Calculated properties

With r²SCAN, we obtain for a Ga atom (bonded to 4 O; 3.88 Å from the defect) at an O vacancy (charge 0; the missing O was bonded to 1 In, 2 Ga and 1 Zn; nearest metals Ga at 1.6 Å, In at 2.1 Å, Ga at 2.2 Å, Zn at 2.5 Å and Ga at 2.9 Å) in low-density a-InGaZnO₄ (ρ = 4.75 g/cm³) (remark: such values missed their lab check; a learned potential made the glass) a ⁷¹Ga C_Q of 8.7 MHz and a η (EFG) of 0.70.
Calculations on a Ga atom (neighbours O at 1.93, 1.94, 2.00 and 2.05 Å; H at 1.65 Å; nearest metal Ga at 2.96 Å; 1.65 Å from the defect) at an O vacancy holding one H (charge +1; as H on metal; the missing O was bonded to 3 Ga; nearest metals Ga at 1.7 Å, Ga at 1.8 Å, Ga at 2.4 Å, Ga at 3.0 Å and Ga at 3.1 Å) in glassy Ga₂O₃ with LAK on r²SCAN geometries (remark: such values missed their lab check; a learned potential made the glass; includes a lasting rearrangement of the glass) yield a ⁷¹Ga C_Q of 27.7 MHz and a η (EFG) of 0.40.
Calculations on a Ga atom (bonded to 4 O; 2.99 Å from the defect) at interstitial H (charge -1; as H on metal; nearest metals Ga at 1.6 Å, Ga at 2.1 Å, Ga at 3.0 Å, Ga at 3.1 Å and Zn at 3.3 Å) in amorphous GaZnO_x (Ga/Zn = 5/1) with r²SCAN (remark: such values missed their lab check; a learned potential made the glass; usually not the lowest form at this charge; includes a lasting rearrangement of the glass) yield a ⁷¹Ga C_Q of 14.7 MHz and a η (EFG) of 0.09.
Calculations on a Ga atom (bonded to 5 O; 2.66 Å from the defect) at an O vacancy holding one H (charge +1; as H on metal; the missing O was bonded to 2 In and 2 Ga; nearest metals In at 2.2 Å, Ga at 2.4 Å, Ga at 2.4 Å, In at 2.8 Å and Ga at 3.4 Å) in amorphous InGaO_x (In/Ga = 1/1) with r²SCAN (remark: such values missed their lab check; a learned potential made the glass; the sign means little, as η is near 1) yield a ⁷¹Ga C_Q of 13.5 MHz and a η (EFG) of 0.90.
With HSE06 on r²SCAN geometries, we obtain for a Ga atom (bonded to 5 O; 3.45 Å from the defect) at interstitial H (charge +1; as a hydroxyl; nearest metals In at 2.5 Å, Ga at 2.5 Å, In at 2.6 Å, Ga at 3.0 Å and Ga at 3.0 Å) in amorphous In-Ga-Zn-O (In:Ga:Zn = 1:2:1) (remark: such values missed their lab check; a learned potential made the glass; includes a lasting rearrangement of the glass) a ⁷¹Ga C_Q of -17.5 MHz.
Calculations on a Ga atom (with a share of the trapped electrons; neighbours O at 1.87, 1.90 and 1.91 Å; nearest metal Zn at 2.51 Å; 3.59 Å from the defect) at an O vacancy holding one H (charge -1; as H on metal; the missing O was bonded to 2 In, 1 Ga and 1 Zn; nearest metals In at 2.0 Å, In at 2.2 Å, Ga at 2.2 Å, Zn at 2.3 Å and Ga at 3.5 Å) in amorphous In-Ga-Zn-O (In:Ga:Zn = 1:3:2) with r²SCAN (remark: such values missed their lab check; a learned potential made the glass; metals trap two of the electrons, and in HSE06 such forms are almost never as stable as charge +1) yield a ⁷¹Ga C_Q of 13.0 MHz and a η (EFG) of 0.64.
Calculations on a Ga atom (bonded to 4 O at 1.82 to 1.98 Å) in amorphous In-Ga oxide (In:Ga = 3:1) (defect-free, quenched sample 1) with HSE06 on r²SCAN geometries (remark: such values missed their lab check; a learned potential made the glass) yield a ⁷¹Ga C_Q of 22.1 MHz.
Calculations on a Ga atom (bonded to 4 O; 3.82 Å from the defect) at interstitial H (charge -1; as H on metal; nearest metals In at 1.9 Å, In at 1.9 Å, Ga at 2.8 Å, Ga at 2.9 Å and In at 3.2 Å) in amorphous In-Ga-Zn-O (In:Ga:Zn = 4:2:3) with r²SCAN (remark: such values missed their lab check; a learned potential made the glass; usually not the lowest form at this charge) yield a ⁷¹Ga C_Q of -12.5 MHz and a η (EFG) of 0.49.
With r²SCAN with semicore states, we obtain for a Ga atom (bonded to 4 O at 1.81 to 1.88 Å) (the lower in coupling of 2 such) in amorphous In-Ga oxide (In:Ga = 1:5) (defect-free, quenched sample 2) (remark: such values missed their lab check; a learned potential made the glass) a ⁷¹Ga C_Q of -19.4 MHz.
With r²SCAN, we obtain for a Ga atom (bonded to 4 O; 3.21 Å from the defect) at interstitial H (charge +1; as a hydroxyl; nearest metals Ga at 2.4 Å, Zn at 2.6 Å, Zn at 2.7 Å, Zn at 2.8 Å and Ga at 3.2 Å) in amorphous In-Ga-Zn-O (In:Ga:Zn = 1:3:6) (remark: such values missed their lab check; a learned potential made the glass) a ⁷¹Ga C_Q of 10.0 MHz and a η (EFG) of 0.73.
With r²SCAN, we obtain for a Ga atom (bonded to 4 O at 1.84 to 1.88 Å) in amorphous In-Ga-Zn oxide (In:Ga:Zn = 5:1:6) (defect-free, quenched sample 4) (remark: such values missed their lab check; a learned potential made the glass) a ⁷¹Ga C_Q of -12.4 MHz and a η (EFG) of 0.62.
With LAK on r²SCAN geometries, we obtain for a Ga atom (bonded to 4 O at 1.83 to 1.86 Å) in amorphous In-Ga-Zn oxide (In:Ga:Zn = 2:3:1) (defect-free, quenched sample 2) (remark: such values missed their lab check; a learned potential made the glass; the sign means little, as η is near 1) a ⁷¹Ga C_Q of 10.2 MHz.